NaTl [P63/mmc], (10-13) surface by r2SCAN+rVV10 => vacuum work function 3.04 eV